At the DFT (PBEsol) level, Pt4ThSi in P6/mmm, no. 191 shows a formation energy of -0.9 eV/atom.
At the r2SCAN meta-GGA level, SnBaGe in Pnma, no. 62 shows a formation energy of -0.6 eV/atom.